Calculated properties

According to r2SCAN, inverse perovskite Ti3AlN (+3% (111) biaxial strain, out-of-plane dimension fixed) has a nearest-neighbor distance averaged over all atoms of 2.268 angstrom, a min. N–1NN distance of 2.100 angstrom and a longest N–neighbour distance in the first coordination sphere of 2.100 angstrom.

According to r2SCAN, Ti2Cr (space group I4/mmm, #139) (+3% (001) biaxial strain, out-of-plane dimension fixed) has a nearest-neighbor distance averaged over all atoms of 2.635 angstrom, a min. Cr–1NN distance of 2.635 angstrom and a longest Cr–neighbour distance in the first coordination sphere of 2.635 angstrom.

At the PBEsol level, Ni3Cd (space group I4/mmm, #139) (cell parameters taken from Ni3Zn) shows a nearest-neighbor distance averaged over all atoms of 2.481 angstrom and an average of the 12 shortest interatomic distances from the Cd site of 2.489 angstrom.

According to PBEsol, Co4Si (space group I4/m) (spins 120° spiral) has a nearest-neighbor distance averaged over all atoms of 2.406 angstrom.